- bare Cu(111), reaction Ru(tmm)(CO)3 → Ru(CO)3* + tmm* (Ru(tmm)(CO)3 = tricarbonyl(trimethylenemethane)ruthenium), 0.88 nm² cell, gas at 10 Pa: transition-state theory on r²SCAN+rVV10 (remark: this method missed its lab check on sticking probabilities; a lower, reacted state exists; crowded by its periodic images; the product can fall back, so it assumes a further step that takes 1 s; the saddle covers only part of the step; the saddle may be that of another motion; with estimated vibrations) log10 of the net rate per site in s⁻¹, ignoring competing reactions (150 °C) 4.2, log10 of the net rate per site in s⁻¹, ignoring competing reactions (250 °C) 2.6, log10 of the net rate per site in s⁻¹, ignoring competing reactions (350 °C) 0.1, log10 of the net rate per site in s⁻¹, ignoring competing reactions (450 °C) -1.7
- amorphous HfO2 with 6.7 F per nm², reaction F* + Hf(NMe2)4 → NMe2* + HfF(NMe2)3 (Hf(NMe2)4 = tetrakis(dimethylamido)hafnium), 1.19 nm² cell, gas at 10 Pa: transition-state theory on optB88-vdW//r²SCAN+rVV10 (remark: r2SCAN+rVV10 missed its lab check on sticking probabilities; crowded by its periodic images; one patch of a glass that a learned potential made; the product can fall back, so it assumes a further step that takes 1 s; the slab has a lower form) log10 of the net rate per site in s⁻¹, ignoring competing reactions (150 °C) -3.5, log10 of the net rate per site in s⁻¹, ignoring competing reactions (250 °C) -0.2, log10 of the net rate per site in s⁻¹, ignoring competing reactions (350 °C) 3.3, log10 of the net rate per site in s⁻¹, ignoring competing reactions (450 °C) 3.9
- native oxide of molybdenum, modeled as amorphous MoO3 with 4.1 OH per nm², reaction O-H* + Ru(tmm)(CO)3 → O-Ru(CO)3(tmm·H)* (Ru(tmm)(CO)3 = tricarbonyl(trimethylenemethane)ruthenium) at a full inhibitor layer of butanethiol (bound by BuSH + OH* → C4H9S* + H2O; 4.1 per nm²), less one molecule per cell,, 1.46 nm² cell, gas at 10 Pa: transition-state theory on rev-vdW-DF2//r²SCAN+rVV10 (remark: not checked against measurements; from a constrained structure, not a true saddle; one patch of a glass that a learned potential made; the product can fall back, so it assumes a further step that takes 1 s; with estimated vibrations) log10 of the net rate per site in s⁻¹, ignoring competing reactions (150 °C) -13.9, log10 of the net rate per site in s⁻¹, ignoring competing reactions (250 °C) -12.3, log10 of the net rate per site in s⁻¹, ignoring competing reactions (350 °C) -12.4
- methylated amorphous SiO2 (a model of SiOCH), with 2.8 Si-CH3 and 1.4 OH per nm², carrying the product of O-H* + Mo(MeCp)(CO)2(NO) → O-Mo(CO)2(NO)* + MeCpH, reaction Mo(CO)2(NO)* + H2 → Mo(CO)(NO)(H2)* + CO, 1.45 nm² cell, gas at 10 Pa: transition-state theory on ωB97M-V//r²SCAN+rVV10 (remark: not checked against measurements; a lower path may exist; one patch of a glass that a learned potential made; the slab may have a lower form) log10 of the net rate per site in s⁻¹, ignoring competing reactions (150 °C) -14.8, log10 of the net rate per site in s⁻¹, ignoring competing reactions (250 °C) -11.3, log10 of the net rate per site in s⁻¹, ignoring competing reactions (350 °C) -8.9, log10 of the net rate per site in s⁻¹, ignoring competing reactions (450 °C) -7.1
- 0.50 ML O/W(110) in the (2×1) phase (3-fold hollow sites), reaction MoOCl4 → MoOCl3* + Cl*, 1.13 nm² cell, gas at 10 Pa: transition-state theory on rev-vdW-DF2//r²SCAN+rVV10 (remark: this method missed its lab check on sticking probabilities; a structure isn't fully relaxed; includes a rearrangement of the surface; with estimated vibrations) log10 of the net rate per site in s⁻¹, ignoring competing reactions (150 °C) 4.2, log10 of the net rate per site in s⁻¹, ignoring competing reactions (250 °C) 4.2, log10 of the net rate per site in s⁻¹, ignoring competing reactions (350 °C) 4.1, log10 of the net rate per site in s⁻¹, ignoring competing reactions (450 °C) 4.1
- amorphous TiO2 with 4.1 OH per nm², carrying the product of O-H* + Mo(PhEt)2 → O-Mo(PhEt)(PhEt·H)*, reaction Mo(PhEt)(PhEt·H)* + H2 → MoH(PhEt)* + PhEt·H2, 1.46 nm² cell, gas at 10 Pa: transition-state theory on optB88-vdW//r²SCAN+rVV10 (remark: not checked against measurements; a lower path may exist; one patch of a glass that a learned potential made; other bonds change too; the precursor's own reaction is doubtful) log10 of the net rate per site in s⁻¹, ignoring competing reactions (150 °C) -9.4, log10 of the net rate per site in s⁻¹, ignoring competing reactions (250 °C) -6.0, log10 of the net rate per site in s⁻¹, ignoring competing reactions (350 °C) -3.9, log10 of the net rate per site in s⁻¹, ignoring competing reactions (450 °C) -2.6
- wurtzite CoO(0001) with 5.7 bridging OH per nm² (a model of cobalt's native oxide), reaction O-[C6H11]* + Ru(EtCp)2 → O-Ru(EtCp)* + [C6H11]EtCp* (Ru(EtCp)2 = bis(ethylcyclopentadienyl)ruthenium) at a full inhibitor layer of 3-hexyne (bound by hexyne + H* → C6H11*; 2.8 per nm²), less one molecule per cell,, 1.40 nm² cell, gas at 10 Pa: transition-state theory on HSE06-D3(BJ)//r²SCAN+rVV10 (remark: not checked against measurements; a higher saddle may lie on the way; an unconfirmed saddle; the product can fall back, so it assumes a further step that takes 1 s; with estimated vibrations) log10 of the net rate per site in s⁻¹, ignoring competing reactions (150 °C) -35.6, log10 of the net rate per site in s⁻¹, ignoring competing reactions (250 °C) -29.3, log10 of the net rate per site in s⁻¹, ignoring competing reactions (350 °C) -26.3
- bare Ru(0001) surface, reaction CoCp2 → C10H9Co* + H* (by C-H scission; CoCp2 = bis(cyclopentadienyl)cobalt) at a full inhibitor layer of (dimethylamino)trimethylsilane (bound by SiMe3(NMe2) → SiC5H14N* + ½ H2; 1.9 per nm²), 1.57 nm² cell, gas at 10 Pa: transition-state theory on r²SCAN+rVV10 (remark: not checked against measurements; an unconfirmed saddle; assumes that the H is carried off; the inhibitors move aside, over an unknown barrier; with estimated vibrations) log10 of the net rate per site in s⁻¹, ignoring competing reactions (150 °C) 0.5, log10 of the net rate per site in s⁻¹, ignoring competing reactions (250 °C) 0.2, log10 of the net rate per site in s⁻¹, ignoring competing reactions (350 °C) 0.1
- pristine (100) surface of TiN, reaction [C6H5N]H* + Si2Cl6 → [C6H5N]Si(SiCl3)Cl2* + HCl at a full inhibitor layer of aniline (bound by aniline → C6H6N* + ½ H2; 4.5 per nm²), less one molecule per cell,, 1.78 nm² cell, gas at 10 Pa: transition-state theory on optB88-vdW//r²SCAN+rVV10 (remark: not checked against measurements; from a constrained structure, not a true saddle; with estimated vibrations) log10 of the net rate per site in s⁻¹, ignoring competing reactions (250 °C) -9.1, log10 of the net rate per site in s⁻¹, ignoring competing reactions (400 °C) -7.4, log10 of the net rate per site in s⁻¹, ignoring competing reactions (550 °C) -6.2
- Ge(100)-(2×1), with one H on each dimer atom, reaction Ge-H* + MoOCl4 → Ge-(MoOCl4·H)*, 1.28 nm² cell, gas at 10 Pa: transition-state theory on HSE06-D3(BJ)//r²SCAN+rVV10 (remark: r2SCAN+rVV10 missed its lab check on sticking probabilities; a higher saddle may lie on the way; an electron probably moves on adsorption; its electronic state is in doubt; the product can fall back, so it assumes a further step that takes 1 s; with estimated vibrations) log10 of the net rate per site in s⁻¹, ignoring competing reactions (150 °C) -9.2, log10 of the net rate per site in s⁻¹, ignoring competing reactions (250 °C) -9.2, log10 of the net rate per site in s⁻¹, ignoring competing reactions (350 °C) -9.9, log10 of the net rate per site in s⁻¹, ignoring competing reactions (450 °C) -10.3
- bare Mo(110) surface, reaction [C6H5N]H* + Mo(MeCp)(CO)2(NO) → [C6H5N]Mo(CO)2(NO)* + MeCpH (Mo(MeCp)(CO)2(NO) = dicarbonyl(methylcyclopentadienyl)(nitrosyl)molybdenum) at a full inhibitor layer of aniline (bound by aniline → C6H6N* + ½ H2; 2.6 per nm²), 1.54 nm² cell, gas at 10 Pa: transition-state theory on optB88-vdW//r²SCAN+rVV10 (remark: not checked against measurements; an upper limit; from a constrained structure, not a true saddle; the final products' energy is unknown; the true top may be higher; with estimated vibrations) log10 of the net rate per site in s⁻¹, ignoring competing reactions (150 °C) -25.2, log10 of the net rate per site in s⁻¹, ignoring competing reactions (250 °C) -21.3, log10 of the net rate per site in s⁻¹, ignoring competing reactions (350 °C) -18.5
- H/Si0.5Ge0.5(100)-(2×1) (two H per dimer, one on each atom), reaction Ge-H* + Ru(tmm)(CO)3 → Ge-Ru(CO)3(tmm·H)* (Ru(tmm)(CO)3 = tricarbonyl(trimethylenemethane)ruthenium), 1.22 nm² cell, gas at 10 Pa: transition-state theory on HSE06-D3(BJ)//r²SCAN+rVV10 (remark: r2SCAN+rVV10 missed its lab check on sticking probabilities; a higher saddle may lie on the way; an unconfirmed saddle; from a constrained structure, not a true saddle; one random arrangement of the alloy) log10 of the net rate per site in s⁻¹, ignoring competing reactions (250 °C) -10.2, log10 of the net rate per site in s⁻¹, ignoring competing reactions (350 °C) -8.4, log10 of the net rate per site in s⁻¹, ignoring competing reactions (450 °C) -7.2